Calculated properties

- otherwise adsorbate-free β2(2×4) InAs(001), reaction C2H5* → C2H5(g) (desorption of a radical) at a surface As atom, a neighbouring As bears nothing, the dimer is a top one, 2.96 nm² cell: RPBE//r2SCAN+rVV10 (remark: not checked against measurements) desorption energy 1.08 eV
- Zr in place of Hf at the 180° domain wall on (110) in polar orthorhombic (Pca21) HfO2, with the tetragonal pattern reversed and the polar layers in register, charge 0, defect at (0, 0, 0) of the non-polar parent's cell, one defect per 73 Å² of wall, wall moving with oxygen crossing the cation plane: HSE06 on r2SCAN+rVV10 geometries (remark: not checked against measurements; depends on the cell's width) barrier for the wall to step through the defect (easier direction) 0.290 eV, barrier for the wall to step through the defect (harder direction) 0.295 eV, highest overall climb for the wall to pass the defect (easier direction) 0.310 eV, highest overall climb for the wall to pass the defect (harder direction) 0.312 eV, barrier for the same area of wall without the defect 0.308 eV
- Ge(111):H with one H on every top-layer Ge atom, plus 9.6 adsorbed H per nm², removal of one surface atom as GeH4(g), 1.25 nm² surface cell: HSE06//r2SCAN+rVV10 (remark: not checked against measurements; a rebuilt layer, which a real surface needn't reach; an upper bound) removal energy (at the easiest site found, with any ligands taken from the surface) 1.16 eV
- amorphous In-Ga-Zn oxide (In:Ga:Zn = 1:3:6), O atom (neighbours Zn at 1.96 Å (which has 4 O), Zn at 2.00 Å (4 O), Zn at 2.05 Å (4 O), Zn at 2.19 Å (4 O), In at 2.60 Å (6 O)), defect-free, quenched sample 5, 1 eV broadening, energy scale calibrated to ZnO's measured peak: r2SCAN with half a core hole (remark: not checked against measurements; a learned potential made the glass) peak cross-section of the O K-edge absorption (1st of 3 peaks) 1.31 Mb, peak cross-section of the O K-edge absorption (2nd of 3 peaks) 1.08 Mb, peak cross-section of the O K-edge absorption (3rd of 3 peaks) 0.70 Mb
- Si3N4 on Si(001), N atom (bonded to 3 Si at 1.72 to 1.78 Å; 4.2 Å from the defect's centre; 0.3 Å into the amorphous Si3N4 from the interface) at a Si vacancy (charge -1; spin moment 1 μB; 3.8 Å into the Si from the interface) in a stack: PBEsol ΔSCF on HSE06 geometries (remark: atoms' shifts narrowly missed their lab check; one small model of the interface; the mean of any spin-split line; atoms move off their sites) core-level N 1s binding-energy shift (relative to the same atom without the defect) -0.35 eV
- β-Si3N4(0001) with 6.0 NH2 and 6.0 NH per nm², band of the free N-H stretch of hydrogen-bonded NH2 bonded to Si (the higher in wavenumber of 2 such; one mode per cell) at the reacting site after the step N-HfCl(NH2)2* + NH3 → N-Hf(NH2)3* + HCl (earlier: HfCl4 binds at N-H and loses Cl as HCl, then NH3 replaces the grafted group's Cl with NH2, releasing HCl (twice)), 1.5 nm² cell: PBEsol (remark: the product may have lower forms) mean length of the stretching bonds 1.023 Å
- gaseous ZnMe(iBu), name: isobutyl(methyl)zinc: CCSD(T)//ωB97X-D3(BJ) vertical ionization energy 8.93 eV
- sapphire (aluminum(III) oxide), Ge–Mg complex (Ge(Al)–Mg(Al)), charge +1, spin 1/2, about C1 symmetry, nucleus: O with 3 Al at 1.85 to 2.22 Å and 1 Mg at 2.01 Å, with the most spin: r2SCAN on HSE06 geometries (remark: HSE06, which gave the structure, may spread the hole too far; in a test radical the isotropic part was over 25% off the all-electron value) isotropic ¹⁷O hyperfine coupling a -66.0 MHz, axial ¹⁷O hyperfine coupling b (A∥ = a + 2b) -85.5 MHz
- B/TaC(100) (single adatom, bare surface): r2SCAN+rVV10 distance to the nearest C atom (at its lowest site) 1.47 Å, height above the clean surface's outermost atom (at its lowest site) 1.26 Å, Bader charge (at its lowest site) 0.34 e, magnitude of its Hirshfeld spin moment (at its lowest site) 0.00 μB
- substitutional carbon (C_O) with additional hydrogen near the a-Al2O3/a-InGa3Zn2O8 heterointerface, 5.9 Å into the a-InGa3Zn2O8 from interface 1: HSE06 (remark: one site in one model; one charge is only metastable; the passivant doesn't stay bonded at the defect; includes a wider rearrangement of the stack; an unsure charge correction; this method missed its lab check) transition level above valence band of amorphous InGa3Zn2O8 (+5/+4) 5.81 eV
- amorphous Al2O3 on amorphous InGaZn4O7, Al atom (bonded to 4 O at 1.82 to 2.09 Å and 1 Zn at 2.77 Å; 1.9 Å from the defect's centre; 0.1 Å into the amorphous InGaZn4O7 from the interface) at an O vacancy (charge 0; 0.1 Å into the amorphous Al2O3 from the interface) in a stack: r2SCAN ΔSCF on HSE06 geometries (remark: atoms' shifts narrowly missed their lab check; one small model of the interface; includes a wider rearrangement of the stack; the frozen core made Al's shifts 12% off in test molecules) core-level Al 2p binding-energy shift (relative to the same atom without the defect) -0.46 eV
- ordered Mg0.125Zn0.875Se (F-43m, cubic), Ir replacing Mg, atomically ordered alloy: HSE06 lowest stable charge -1 e
- polar Pca2₁ phase of HfO2 with 6.25 cat.% In and compensating vacancies on 1.56% of O sites, (001) film, in-plane biaxial strain -2%, a single quasi-random Hf30In2O63 configuration, best (lowest) unconstrained path found for reversing P in 32 f.u.: LDA (remark: not checked against measurements) switching barrier 35.1 meV per formula unit
- ordered Hf0.5Zr0.5O2 (Pc, monoclinic), La–Si complex (La(Zr)–Si(Hf)), polar orthorhombic phase, Hf and Zr in alternate (001) planes, charge -1, C1 symmetry, local vibrational mode: the 2nd highest of 3: PBEsol at r2SCAN's lattice (remark: its lab check passed, but had no case like this; may lie within the host's longitudinal optical band) harmonic wavenumber 799 cm-1
- SiGe:O (F-43m, N_O = 7.3×10²⁰ cm⁻³, 3.12% of Si sites), ordered alloy, periodic array of neutral dopants, at the undoped r2SCAN lattice, second-lowest competing form, site symmetry -43m: r2SCAN (remark: not checked against measurements) energy relative to the preferred form with site symmetry 3m 0.10 eV, mean nearest-neighbor distance of O 2.224 Å, displacement of O from the lattice site 0.00 Å
- interstitial H near the SiO2/GaN(1-100) interface, 5.3 Å from interface 1 on the GaN side, binds 1 N when charged +1 and 3 Ga when charged -1: HISS (remark: one site in one model; a metastable level in HSE06; the same calculation in HSE06 missed its lab check) transition level above valence band of GaN (0/-1) 2.33 eV